Calculated properties

Co$_{4}$CuAgAl$_{2}$ (space group No. 65) was studied in r2SCAN (remark: doubtful: the cell and its end members may not have kept one structure), where its energy of mixing from Co2CuAl and Co2AgAl in the I4/mmm structure equals 12.92 meV/atom.